[transition-state theory on rev-vdW-DF2//r2SCAN+rVV10] W(110), with half a layer of O in threefold hollows (2×1), reaction Hf(NMe2)4 → C8H23HfN4* + H* (by C-H scission, on the surface's metal atoms; Hf(NMe2)4 = tetrakis(dimethylamido)hafnium), 1.13 nm² cell, gas at 10 Pa (remark: this method missed its lab check on sticking probabilities; with estimated vibrations): common logarithm of the rate coefficient for the reverse process (per second) at 250 °C = 10.1, base-10 logarithm of the reactive sticking coefficient, 250 °C = 0.0